First-principles data

Cu2ZnGeSe4 (I-4), Mn substituting for Cu (site 1 of 2), 25% Mn
functional: LDA
net μ_spin per cell: 4.094 μB
maximum spin magnetic moment on a single atom: 3.489 μB

WMo5 (P2/m), (100) surface, 10.8 Å film
functional: LDA
workfunction: 3.83 eV

D022 VNi3 (I4/mmm), (100) surface, 5.2 Å film
functional: GGA-PBEsol
DOS near E_F (about ±0.2 eV): 1.419 states/eV per atom

Ge₂N₂O(110) (Cmc2₁, orthorhombic), thickness t = 14.8 Å
functional: GGA-PBEsol
surface energy σ: 1.41 J/m^2

pyrite-type gold diantimonide(001), thickness t = 10.0 Å
functional: GGA-PBEsol
workfunction: 4.33 eV

SnGe₄Si (P1, triclinic)
functional: GGA-PBEsol
lattice parameter a: 6.677 Å
b-axis length: 7.052 Å
lattice constant c: 7.056 Å

Ga₆TeSe₅ (Cm, monoclinic), isolated sheet, thickness 1 layer
functional: SevenNet-l3i5+D3(BJ) (machine-learned potential)
ΔE_f: -0.46 eV/atom

MgSiO₃ (magnesium metasilicate), film with its surfaces parallel to the (001) planes, ≈7-Å-thick layer
functional: WC
EA: 3.41 eV

ordered Hg₀.₈Zn₀.₂Te(100) (Imm2, orthorhombic), thickness t = 4.5 Å
functional: LDA
EA: 3.75 eV

LiTi3S6 (P-3m1), Hf substituting for Ti (site 2 of 2), 1 in 9
functional: PBE+D3(BJ)
remark: doubtful
DOS near E_F (about ±0.4 eV): 0.352 states/eV per atom

γ-phosphorus(V) nitride(100) (Imm2, orthorhombic), thickness t = 3.9 Å
functional: LAK
remark: doubtful: it includes the strain energy of another functional's geometry
surface energy σ: 2.89 J/m^2

AlBAs₂(112̄0) (R3m, rhombohedral), thickness t = 9.3 Å
functional: GGA-PBE
surface energy σ: 0.52 J/m^2

α-titanium
functional: GGA-PBE
lattice parameter a: 2.939 Å
lattice constant c: 4.651 Å
lab value: a = 2.95, c = 4.684 Å (hcp, 298 K, average of several determinations)

hcp elemental lead(0001) (P6₃/mmc, hexagonal), thickness t = 8.7 Å
functional: GGA-PBE
surface energy σ: 0.34 J/m^2
lab value: Pb (fcc, Fm-3m): mean surface energy = 0.6 J/m²

alpha-HGaO₂(010), thickness t = 7.4 Å
functional: revTPSS
EA: 3.87 eV

t-hafnium(IV) oxide(100), thickness t = 14.4 Å
functional: GGA-PBE
IP: 5.84 eV